[r2SCAN+D3(BJ)] C28H18N6 (P-1, No. 2): calculated E_g (direct) = 0.208 eV
[DFT-PBEsol] Mg3CdO4 (Cmmm): ΔE_f = -2.28 eV atom⁻¹
[DFT-PBEsol] Ba2Ca2Hg4BiSb3 (Cm): theoretical density = 8.061 g/cm3, average nearest-neighbour interatomic distance = 3.095 Å, length of lattice vector a = 17.99 Å, unit-cell parameter b = 4.794 Å, cell parameter along the c axis = 9.473 Å, conventional unit-cell parameter β = 119.2 °
[DFT-r2SCAN] K2Au2HfTe4 (C222, No. 21): m_h* (harmonic average over directions) = 0.572 m0, median of the optical transition energies = 3.651 eV
[DFT-PBEsol] YCu3B2 (P6/mmm): elastic stiffness constant C33 = 206.9 GPa, elastic stiffness constant C44 = 107.2 GPa, Poisson's ratio (Voigt–Reuss–Hill average) = 0.296, aggregate compressional wave velocity V_P = 6.129 km/s, v_t (polycrystal) = 3.299 km/s, θ_D^el = 482.9 K
[DFT-HSE06] Mo4Rh8Co3Ru (Cm, No. 8): net magnetization = 0.33 μB per atom
[DFT-r2SCAN] Zn3CuS4 (P-43m, No. 215): bulk modulus B_0 = 80 GPa
[optB88-vdW] SeO2 (P1, No. 1): calculated band gap = 2.60 eV
[HSE06+D3] C6Cl6 (P21/c, No. 14): atomic volume = 20.1 Å^3/atom
[rVV10] C6H8Cl6Cu2N4 (P-1, No. 2), biaxial ε_∥ = -1.6%, (001) plane (remark: not the ground state): net magnetization = 0.08 μB per atom
[DFT-r2SCAN] RbNaLiNiO2 (I-4m2), on the lattice of KNaLiNiO2 (remark: doubtful: the run may have ended in a false, metastable or unconverged electronic or spin state): calculated band gap = 0.00 eV
[BEEF-vdW] Co2CuAl3 (P4/mmm, No. 123), biaxial ε_∥ = +1.5%, (100) plane: DOS near E_F (about ±0.2 eV) = 0.455 states/eV per atom, strain energy per atom = 4.109 meV atom⁻¹, mean biaxial stress (tension positive) = 3.515 GPa
[DFT-PBEsol] InAl3As3Bi (Amm2): ΔE_f = -0.21 eV atom⁻¹
[r2SCAN+rVV10] PbBiAsO5 (P-1, No. 2) (remark: doubtful: it includes the strain energy of another functional's geometry): ΔE_f = -1.51 eV atom⁻¹
[evGW@r2SCAN] C14H8Se2 (P21/c, No. 14): calculated band gap = 4.76 eV
[MS-PBEl] ordered Al0.5In0.5CrO4 (P-3m1, No. 164): atomic volume = 15.4 Å^3/atom